Simulation summary

SrAuP (space group Immm), S substituting for P, 1 in 8; HSE06; mean density of states in a window of roughly ±0.4 eV centred on EF 0.105 states/eV per atom
FeCoPd4Ni10 (space group C2/m); MVS; mean density of states in a window of roughly ±0.4 eV centred on EF 1.136 states/eV per atom; spin polarisation near the Fermi level -73.57 %; largest atomic spin magnetic moment 3.050 Bohr magnetons
Ta₆CoSn₂ (space group No. 157), point defect Hᵢ×, 27-atom cell; HSEsol; mean density of states in a window of roughly ±0.4 eV centred on EF 0.414 states/eV per atom
Y3ZnN (space group Cmcm); BEEF-vdW; mean density of states in a window of roughly ±0.4 eV centred on EF 0.855 states/eV per atom